| formula | space group | method | result |
|---|---|---|---|
| TiVS2 | P-31m | DFT (r2SCAN) | mass density 4.799 g/cc; ⟨dNN⟩ 2.425 Å; length of lattice vector a 5.607 Å; cell length c 6.212 Å; mean bond length at the Ti site for 6-fold coordination 2.433 Å; mean bond length at the V site for 6-fold coordination 2.427 Å |
| GaAlIn4P3Sb3 | Pmm2 | DFT (r2SCAN) | mass density 5.004 g/cc; ⟨dNN⟩ 2.540 Å; length of lattice vector a 4.289 Å; lattice constant b 12.99 Å; cell length c 6.043 Å; mean bond length at the Al site for 4-fold coordination 2.443 Å |
| ordered In0.75Ga0.25P | Pm-3m | DFT (r2SCAN) | mass density 5.620 g/cc; ⟨dNN⟩ 2.709 Å; length of lattice vector a 5.417 Å; mean bond length at the In site for 6-fold coordination 2.709 Å; mean bond length at the Ga site for 6-fold coordination 2.709 Å |
| Sc2C3N6 | R32 | hybrid DFT (HSE06) | mass density 2.319 g/cc; ⟨dNN⟩ 1.393 Å; length of lattice vector a 5.966 Å; cell length c 14.63 Å; mean bond length at the Sc site for 6-fold coordination 2.213 Å |
| Zr2TiPt9 | P-3m1 | DFT (r2SCAN) | mass density 17.27 g/cc; ⟨dNN⟩ 2.798 Å; length of lattice vector a 5.649 Å; cell length c 6.911 Å; mean bond length at the Ti site for 12-fold coordination 2.806 Å; mean bond length at the Zr site for 12-fold coordination 2.832 Å |
| Gd2CuPtAl8Ge4 | C2/m | DFT (PBEsol) | mass density 5.902 g/cc; ⟨dNN⟩ 2.559 Å; length of lattice vector a 20.67 Å; lattice constant b 4.136 Å; cell length c 7.156 Å; β (conventional cell) 96.68 ° |
| Nb2Fe3Al | P6_3/mmc | DFT (r2SCAN) | mass density 7.634 g/cc; ⟨dNN⟩ 2.543 Å; length of lattice vector a 4.864 Å; cell length c 8.075 Å; mean bond length at the Fe site for 12-fold coordination 2.657 Å |
| Tl6Cd2BiSb | Pm | DFT (PBEsol) | mass density 10.73 g/cc; ⟨dNN⟩ 3.270 Å; length of lattice vector a 4.959 Å; lattice constant b 4.882 Å; cell length c 11.65 Å; β (conventional cell) 102.1 ° |
| AgGaSeSO8 | Cm | DFT (r2SCAN) | mass density 4.504 g/cc; ⟨dNN⟩ 1.661 Å; length of lattice vector a 8.009 Å; lattice constant b 5.288 Å; cell length c 7.258 Å; mean bond length at the Se site for 4-fold coordination 1.653 Å |
| TiNb5CoNi5 | Imm2 | DFT (r2SCAN) | mass density 8.557 g/cc; ⟨dNN⟩ 2.502 Å; length of lattice vector a 4.240 Å; lattice constant b 12.07 Å; cell length c 6.557 Å; mean bond length at the Co site for 13-fold coordination 2.726 Å |
| Ag2TaPO6 | C2/m | DFT (PBEsol) | mass density 6.502 g/cc; ⟨dNN⟩ 1.772 Å; length of lattice vector a 13.03 Å; lattice constant b 6.493 Å; cell length c 6.337 Å; β (conventional cell) 94.07 ° |
| InNbO4 | I4_1/a | DFT (r2SCAN) | mass density 6.519 g/cc; ⟨dNN⟩ 1.937 Å; length of lattice vector a 5.063 Å; cell length c 10.80 Å; mean bond length at the Nb site for 4-fold coordination 1.886 Å |
| RuRh3Co5 | Fmm2 | DFT (r2SCAN) | mass density 10.37 g/cc; ⟨dNN⟩ 2.555 Å; length of lattice vector a 3.610 Å; lattice constant b 11.16 Å; cell length c 11.19 Å; mean bond length at the Rh site for 12-fold coordination 2.618 Å |
| YLuW2N6 | C2/c | hybrid DFT (HSE06) | mass density 7.774 g/cc; ⟨dNN⟩ 1.911 Å; length of lattice vector a 11.18 Å; lattice constant b 9.510 Å; cell length c 6.254 Å; β (conventional cell) 113.1 ° |
| ordered Ba0.5Sr0.5Ga2Te4 | C222 | DFT (r2SCAN) | mass density 5.174 g/cc; ⟨dNN⟩ 2.765 Å; length of lattice vector a 6.781 Å; lattice constant b 11.98 Å; cell length c 12.05 Å; mean bond length at the Sr site for 8-fold coordination 3.529 Å |
| Li2Mg2BiAs | P-4m2 | DFT (PBEsol) | mass density 4.288 g/cc; ⟨dNN⟩ 2.749 Å; mean bond length at the As site for 8-fold coordination 2.738 Å; mean bond length at the Bi site for 8-fold coordination 2.851 Å |
| Nb10AgAu | C2/m | DFT (r2SCAN) | mass density 9.615 g/cc; ⟨dNN⟩ 2.799 Å; length of lattice vector a 9.320 Å; lattice constant b 6.761 Å; cell length c 7.154 Å; β (conventional cell) 109.0 ° |
| SrBaCdPbTe4 | P-1 | DFT (r2SCAN) | mass density 6.002 g/cc; ⟨dNN⟩ 3.226 Å; length of lattice vector a 9.325 Å; lattice constant b 9.365 Å; cell length c 9.378 Å; mean bond length at the Ba site for 6-fold coordination 3.394 Å |
| Zn12Sb5As3O24 | P1 | DFT (PBEsol) | mass density 4.750 g/cc; ⟨dNN⟩ 1.902 Å; length of lattice vector a 5.245 Å; lattice constant b 8.311 Å; cell length c 16.24 Å; mean bond length at the As site for 3-fold coordination 1.794 Å |
| SnC7 | P-43m | DFT (r2SCAN) | mass density 5.206 g/cc; ⟨dNN⟩ 1.714 Å; length of lattice vector a 4.014 Å; mean bond length at the Sn site for 4-fold coordination 1.943 Å; mean bond length at the C site for 4-fold coordination 1.718 Å |
| IrCu7 | Pmmm | DFT (PBEsol) | mass density 11.25 g/cc; ⟨dNN⟩ 2.502 Å; mean bond length at the Ir site for 12-fold coordination 2.595 Å |
| LaIn2ScO6 | P1 | hybrid DFT (HSE06) | mass density 6.054 g/cc; ⟨dNN⟩ 2.138 Å; length of lattice vector a 6.467 Å; lattice constant b 6.567 Å; cell length c 6.587 Å; mean bond length at the In site for 6-fold coordination 2.226 Å |
| ordered MoOI3.5Cl0.5 | P1 | r2SCAN+rVV10 | mass density 5.335 g/cc; ⟨dNN⟩ 2.397 Å; length of lattice vector a 7.123 Å; lattice constant b 7.172 Å; cell length c 7.525 Å; nearest-neighbor distance averaged over Cl atoms 2.332 Å |
| Ag3Hg2In3Te4Se4 | P2 | DFT (r2SCAN) | mass density 6.279 g/cc; ⟨dNN⟩ 2.689 Å; length of lattice vector a 6.327 Å; lattice constant b 12.42 Å; cell length c 6.382 Å; β (conventional cell) 90.04 ° |
| Pb3SnTe3S | Cm | DFT (r2SCAN) | mass density 7.332 g/cc; ⟨dNN⟩ 3.002 Å; length of lattice vector a 29.51 Å; lattice constant b 4.496 Å; cell length c 7.914 Å; β (conventional cell) 94.73 ° |
| CoNiSnSb | Pmma | DFT (r2SCAN) | mass density 8.843 g/cc; ⟨dNN⟩ 2.554 Å; length of lattice vector a 5.133 Å; lattice constant b 3.884 Å; cell length c 6.745 Å; mean bond length at the Sn site for 6-fold coordination 2.586 Å |
| Ba3Hf2ZrP6 | C2/m | DFT (r2SCAN) | mass density 5.857 g/cc; ⟨dNN⟩ 2.810 Å; length of lattice vector a 6.881 Å; lattice constant b 11.92 Å; cell length c 7.585 Å; β (conventional cell) 107.6 ° |
| HfZrMo4O16 | C2/m | r2SCAN+D3(BJ) | mass density 4.751 g/cc; ⟨dNN⟩ 1.789 Å; length of lattice vector a 14.08 Å; lattice constant b 5.997 Å; cell length c 9.738 Å; β (conventional cell) 129.3 ° |
| Ba4ZnCuH12 | Cmmm | DFT (r2SCAN) | mass density 4.706 g/cc; ⟨dNN⟩ 2.127 Å; length of lattice vector a 5.736 Å; lattice constant b 14.81 Å; cell length c 5.736 Å; mean bond length at the Cu site for 2-fold coordination 1.577 Å |
| Ta4TiPt3 | Cmmm | DFT (r2SCAN) | mass density 17.01 g/cc; ⟨dNN⟩ 2.786 Å; length of lattice vector a 7.660 Å; lattice constant b 8.419 Å; cell length c 4.108 Å; mean bond length at the Ta site for 12-fold coordination 2.868 Å |
| ordered Mg0.125Cd0.625Hg0.25Se | Cm | hybrid DFT (HSE06) | mass density 5.841 g/cc; ⟨dNN⟩ 2.643 Å; length of lattice vector a 28.37 Å; lattice constant b 4.340 Å; cell length c 7.507 Å; β (conventional cell) 95.01 ° |
| Mg4Cd2Y3Ag3 | Imm2 | DFT (r2SCAN) | mass density 5.820 g/cc; ⟨dNN⟩ 3.013 Å; length of lattice vector a 4.966 Å; lattice constant b 14.91 Å; cell length c 7.033 Å; mean bond length at the Mg site for 8-fold coordination 3.042 Å |